MnGaGe [P4/nmm], Au substituting for Ga (Au_Ga), on 1 of 8 sublattice sites | PBEsol+DMFT | largest persistent d-electron local moment in the paramagnet: 2.009 μ_B | largest instantaneous d-shell moment m_inst: 2.634 μ_B
CoRe2O8 [P-3m1], sheet, 1 layer | PBEsol+DMFT | largest persistent d-electron local moment in the paramagnet: 2.786 μ_B | largest instantaneous d-shell moment m_inst: 2.838 μ_B
MnCo2Ge [Fm-3m] | PBEsol+DMFT | largest persistent d-electron local moment in the paramagnet: 3.370 μ_B | largest instantaneous d-shell moment m_inst: 3.554 μ_B
CrPd6Sn [P4/mmm], neutral missing Sn atom (v_Sn), 32 atoms/cell | PBEsol+DMFT | largest persistent d-electron local moment in the paramagnet: 4.272 μ_B | largest instantaneous d-shell moment m_inst: 4.372 μ_B
Ti2Pd2Ag, (100)-oriented film, thickness: approx. 15 Å, indexing: ordered cell, substitution: Ni for outermost Pd | PBEsol+DMFT | largest persistent d-electron local moment in the paramagnet: 0.589 μ_B | largest instantaneous d-shell moment m_inst: 1.754 μ_B | quasiparticle mass enhancement factor m*/m_b: 1.347
Nb3VS6 [P6_322], Mn substituting for vanadium (Mn_V), on 1 of 4 sublattice sites | PBEsol+DMFT | largest persistent d-electron local moment in the paramagnet: 4.082 μ_B | largest instantaneous d-shell moment m_inst: 4.173 μ_B
Ta2VO6 [C2/m], (010) surface, 5.6 Å film | PBEsol+DMFT | largest persistent d-electron local moment in the paramagnet: 2.943 μ_B | largest instantaneous d-shell moment m_inst: 3.027 μ_B
Fe3Pt [P6_3/mmc] | PBEsol+DMFT | largest persistent d-electron local moment in the paramagnet: 1.847 μ_B | largest instantaneous d-shell moment m_inst: 2.438 μ_B | quasiparticle mass enhancement factor m*/m_b: 4.078
La3Fe2Sn7 [P2/m] | PBEsol+DMFT | largest persistent d-electron local moment in the paramagnet: 0.698 μ_B | largest instantaneous d-shell moment m_inst: 1.853 μ_B
Nb2FePtSn2 [I-42d], neutral antisite Nb on the Fe sublattice (Nb_Fe), 24 atoms/cell | PBEsol+DMFT | largest persistent d-electron local moment in the paramagnet: 0.285 μ_B | largest instantaneous d-shell moment m_inst: 1.747 μ_B
KNiAu3C6N6 [P312] | PBEsol+DMFT | largest persistent d-electron local moment in the paramagnet: 1.794 μ_B | largest instantaneous d-shell moment m_inst: 1.865 μ_B
Hf2Nb2TiC5 [R3m], W substituting for Ti (W_Ti), on 1 of 4 sublattice sites | PBEsol+DMFT | largest persistent d-electron local moment in the paramagnet: 0.073 μ_B | largest instantaneous d-shell moment m_inst: 1.650 μ_B
tavorite FeSO4F [C2/c], Sn substituting for Fe (Sn_Fe), on 1 of 4 sublattice sites | PBEsol+DMFT (remark: not the ground state) | largest persistent d-electron local moment in the paramagnet: 4.789 μ_B | largest instantaneous d-shell moment m_inst: 4.809 μ_B
CrAg3Se4 [P-43m], Zn substituting for Ag (Zn_Ag), on 1 of 12 sublattice sites | PBEsol+DMFT | largest persistent d-electron local moment in the paramagnet: 2.151 μ_B | largest instantaneous d-shell moment m_inst: 2.698 μ_B
CrPt3 [P6_3/mmc] | PBEsol+DMFT | largest persistent d-electron local moment in the paramagnet: 3.549 μ_B | largest instantaneous d-shell moment m_inst: 3.792 μ_B
TiNbF6 [Fm-3m] | PBEsol+DMFT | largest persistent d-electron local moment in the paramagnet: 1.887 μ_B | largest instantaneous d-shell moment m_inst: 2.044 μ_B
Ta3MoZn8 [P3m1] | PBEsol+DMFT | largest persistent d-electron local moment in the paramagnet: 0.084 μ_B | largest instantaneous d-shell moment m_inst: 1.744 μ_B
YMnNi4 [F-43m], Zr substituting for Y (Zr_Y), on 1 of 4 sublattice sites | PBEsol+DMFT | largest persistent d-electron local moment in the paramagnet: 3.829 μ_B | largest instantaneous d-shell moment m_inst: 3.930 μ_B
MoIr2Al [P4/mmm], (110)-oriented surface, thickness t = 4.0 Å | PBEsol+DMFT | largest persistent d-electron local moment in the paramagnet: 0.147 μ_B | largest instantaneous d-shell moment m_inst: 1.782 μ_B | quasiparticle mass enhancement factor m*/m_b: 1.057
Ba3Fe2PbO9 [P-3m1], neutral O vacancy (next to 2 Fe), 30-atom cell | PBEsol+DMFT | largest persistent d-electron local moment in the paramagnet: 4.339 μ_B | largest instantaneous d-shell moment m_inst: 4.415 μ_B
WMo2VSe8 [P3m1], Ta substituting for Mo (site 2 of 2), 1 in 6 | PBEsol+DMFT | largest persistent d-electron local moment in the paramagnet: 0.591 μ_B | largest instantaneous d-shell moment m_inst: 1.878 μ_B
V4Pd [Fmmm], (010)-oriented surface, thickness t = 4.2 Å | PBEsol+DMFT | largest persistent d-electron local moment in the paramagnet: 0.377 μ_B | largest instantaneous d-shell moment m_inst: 2.000 μ_B | quasiparticle mass enhancement factor m*/m_b: 1.371
NbCrP [P-62m], (10-10)-oriented surface, thickness t = 22.1 Å | PBEsol+DMFT | largest persistent d-electron local moment in the paramagnet: 0.955 μ_B | largest instantaneous d-shell moment m_inst: 2.262 μ_B | quasiparticle mass enhancement factor m*/m_b: 1.403
Mg3Y4Ru2 [P2/m], neutral Ru-on-Mg antisite (10-fold site), 36-atom cell | PBEsol+DMFT | largest persistent d-electron local moment in the paramagnet: 0.088 μ_B | largest instantaneous d-shell moment m_inst: 1.489 μ_B
Fe6PdNi5 [Cmmm] | PBEsol+DMFT | largest persistent d-electron local moment in the paramagnet: 2.275 μ_B | largest instantaneous d-shell moment m_inst: 2.602 μ_B
Hf4NbC5 [I4/m], (100)-oriented surface, thickness t = 3.6 Å | PBEsol+DMFT | largest persistent d-electron local moment in the paramagnet: 0.810 μ_B | largest instantaneous d-shell moment m_inst: 1.743 μ_B
NbW3Se5Te3 [P3m1] | PBEsol+DMFT | largest persistent d-electron local moment in the paramagnet: 0.267 μ_B | largest instantaneous d-shell moment m_inst: 1.753 μ_B
Ca2NbPt3Ge4 [P-4m2], neutral antisite Pt on the Ge sublattice (Pt_Ge) (site 2 of 3), 30 atoms/cell | PBEsol+DMFT | largest persistent d-electron local moment in the paramagnet: 0.188 μ_B | largest instantaneous d-shell moment m_inst: 1.780 μ_B
Ti3VAl2C2 [P-3m1] | PBEsol+DMFT | largest persistent d-electron local moment in the paramagnet: 0.145 μ_B | largest instantaneous d-shell moment m_inst: 1.796 μ_B
RhNiAl2 [P4/mmm], Ge substituting for Al (site 1 of 2), 1 in 12 | PBEsol+DMFT | largest persistent d-electron local moment in the paramagnet: 0.093 μ_B | largest instantaneous d-shell moment m_inst: 1.099 μ_B
AgNi2GaF8 [Cmmm], neutral missing F atom (v_F) (3-fold site), 24 atoms/cell | PBEsol+DMFT | largest persistent d-electron local moment in the paramagnet: 1.940 μ_B | largest instantaneous d-shell moment m_inst: 1.956 μ_B
Sc2MnS4 [C2/m], As substituting for S (As_S) (4-fold site), on 1 of 16 sublattice sites | PBEsol+DMFT | largest persistent d-electron local moment in the paramagnet: 4.740 μ_B | largest instantaneous d-shell moment m_inst: 4.768 μ_B